Crystal  Space group  System  Theory  Remark  Result
MgGeO3 ilmenite  -  -  optPBE-vdW  -  hole conductivity effective mass (directional harmonic mean) 2.062 m0
As1 La1 O3  R3m, No. 160  -  DFT-LDA  doubtful: it relaxed to a cell whose proportions differ from the given one's by over 8%  hole conductivity effective mass (directional harmonic mean) 3.647 m0; Hill-averaged shear modulus GH 12.18 GPa; Young's modulus (Voigt–Reuss–Hill average) 33.69 GPa; second-order elastic constant C11 141.2 GPa; second-order elastic constant C12 110.5 GPa
O7 Pb1 Si2 Zr1  C2, No. 5  constrained to the CaZrSi2O7 lattice  HLE16  doubtful  hole conductivity effective mass (directional harmonic mean) 1.967 m0
Sn3Cl4Br2  P-3m1  -  DFT-LDA  -  hole conductivity effective mass (directional harmonic mean) 1.610 m0
C20H10F8O4  P-1, No. 2  -  rVV10  doubtful  hole conductivity effective mass (directional harmonic mean) 3.075 m0
S2 Sc2 Se1  Immm, No. 71  [001], [100] shear strain component = +4.5%  SCAN+rVV10  doubtful  hole conductivity effective mass (directional harmonic mean) 0.359 m0
H2 Na2 Te1  C2/c, No. 15  -  mBJ  doubtful  hole conductivity effective mass (directional harmonic mean) 1.820 m0
C4H6N6S3  C2/c  -  r²SCAN+D3(BJ)  doubtful  hole conductivity effective mass (directional harmonic mean) 2.004 m0
F6 Na1 Ta1  P42/mcm, No. 132  [001], [110] shear strain component = +2.25%  r²SCAN  -  hole conductivity effective mass (directional harmonic mean) 4.547 m0; strain energy per atom 0.044 meV atom⁻¹; shear stress τ 0.049 GPa
Cd3Zn3S2Se4  P3m1  -  r²SCAN  -  hole conductivity effective mass (directional harmonic mean) 0.369 m0
Cu1 K1 Mg1 S2  P2/c, No. 13  -  GGA-PBEsol  -  hole conductivity effective mass (directional harmonic mean) 1.382 m0
As2 S1 Se2  R-3m, No. 166  uniaxial strain ε = +1.2% along [11-20]  rev-vdW-DF2  doubtful: the gap is so narrow that the bands may be inverted  hole conductivity effective mass (directional harmonic mean) 0.176 m0